## Ru(EtCp)2 adsorbed on a free monolayer of WSe2, associative (non-dissociative) adsorption at 0.66 nm⁻²
RPBE-D3//r²SCAN+rVV10 results
remark: not checked against measurements
adsorption energy (negative if bound): -0.81 eV

## Si(nPr)(OMe)3 adsorbed on Si(100)-(2×1), with one H on each dimer atom, coverage 0.42 per nm², intact
RPBE-D3//r²SCAN+rVV10 results
remark: not checked against measurements
adsorption energy (negative if bound): -0.48 eV

## atomic I adsorbed on Ru(0001) precovered with 11.8 O per nm², 1.02 nm² cell
r²SCAN+rVV10//rev-vdW-DF2 results
remark: the same calculation in rev-vdW-DF2 missed its lab check on clean surfaces
adsorption energy (negative if bound): -2.55 eV
change in adsorption energy from the clean surface (positive if weaker): 1.35 eV

## SiH(NMe2)3 adsorbed on bare Cu2O(111), coverage 0.81 per nm², intact
RPBE-D3//r²SCAN+rVV10 results
remark: not checked against measurements; at best metastable, as a reacted form is lower in r2SCAN+rVV10
adsorption energy (negative if bound): -1.90 eV

## H2O adsorbed on the O-precovered (14.5 nm⁻²), Si-terminated (112) surface of tetragonal MoSi2, surface cell area 1.24 nm²
RPBE//rev-vdW-DF2 results
remark: the same calculation in rev-vdW-DF2 missed its lab check on clean surfaces; the surface itself rearranges; the layer has a lower arrangement that the search missed; may include a further rebuilding of the surface
adsorption energy (negative if bound): -0.66 eV
change in adsorption energy from the clean surface (positive if weaker): -0.52 eV

## BF3 on a fluorinated rutile TiO2(110) slab with 5.2 terminal and 5.2 bridging F per square nanometre, associative (non-dissociative) adsorption at 0.87 nm⁻²
r²SCAN+rVV10 results
remark: not checked against measurements; depends on the slab's thickness; the surface is metastable, as it has a lower form
adsorption energy (negative if bound): -0.34 eV

## cyclo-CH2CH2CH2CH2CH2 adsorption structure on NiAl(110) with Al/Ni surface termination
optB88-vdW//rev-vdW-DF2 results
remark: the same calculation in rev-vdW-DF2 missed its lab check
adsorption energy (negative if bound): -0.48 eV
formation energy (against CH4(g) and H2(g)): 3.00 eV

## PH3 adsorption on isolated single-layer h-BN without a substrate, associative (non-dissociative) adsorption at 0.74 nm⁻²
RPBE-D3//r²SCAN+rVV10 results
remark: not checked against measurements
adsorption energy (negative if bound): -0.19 eV